When BN in R3m is calculated with r²SCAN+rVV10, the smallest splitting between the lowest and next conduction bands near the conduction band minimum is 1.41 eV, the lightest principal electron mass is 0.43 m0, the maximum directional electron effective mass is 0.67 m0, the magnitude of the exchange splitting of the conduction band edge is 0.00 eV, the interband spacing to the next-higher band at the electron band edge is 1.59 eV and the closest approach in energy of the top valence band to the next lower band around the VBM is 0.00 eV.

When tetragonal SiS2 is calculated with r²SCAN+rVV10, the smallest splitting between the lowest and next conduction bands near the conduction band minimum is 1.17 eV, the lightest principal electron mass is 0.38 m0, the maximum directional electron effective mass is 0.58 m0, the magnitude of the exchange splitting of the conduction band edge is 0.00 eV, the interband spacing to the next-higher band at the electron band edge is 1.27 eV and the closest approach in energy of the top valence band to the next lower band around the VBM is 0.34 eV.

We ran r²SCAN+rVV10 on NaCl-type NaH (remark: or more) and found that its smallest splitting between the lowest and next conduction bands near the conduction band minimum is 5.00 eV, its interband spacing to the next-higher band at the electron band edge is 5.00 eV, its closest approach in energy of the top valence band to the next lower band around the VBM is 3.00 eV and its splitting between the top two valence bands at the VBM is 3.00 eV.

We ran r²SCAN+rVV10 on LiGaSe2 in I-42d and found that its smallest splitting between the lowest and next conduction bands near the conduction band minimum is 0.58 eV, its lightest principal electron mass is 0.29 m0, its maximum directional electron effective mass is 0.30 m0, its magnitude of the exchange splitting of the conduction band edge is 0.00 eV, its interband spacing to the next-higher band at the electron band edge is 0.61 eV and its closest approach in energy of the top valence band to the next lower band around the VBM is 0.13 eV.

We ran r²SCAN+rVV10 on Y3AgSiSe7 in R3 and found that its smallest splitting between the lowest and next conduction bands near the conduction band minimum is 0.71 eV, its lightest principal electron mass is 0.76 m0, its maximum directional electron effective mass is 0.77 m0, its magnitude of the exchange splitting of the conduction band edge is 0.00 eV, its interband spacing to the next-higher band at the electron band edge is 1.19 eV and its closest approach in energy of the top valence band to the next lower band around the VBM is 0.18 eV.